Simulation summary

According to PBEsol, the band of the up-and-down vibration of H bonded to three Ru (2 modes per cell) at the reacting site after the step H2 → H* + H* (H2 dissociates at a bond to H) on pristine Ru(0001) (1.0 nm² cell) (remark: not checked against measurements; the product may have lower forms) has an infrared intensity (per cell, field normal to the surface) of 0.4 km/mol.